Zr2GeSi3 [C2/m] by PET-OMat-S (machine-learned potential) => volume per atom 17.2 Å³/atom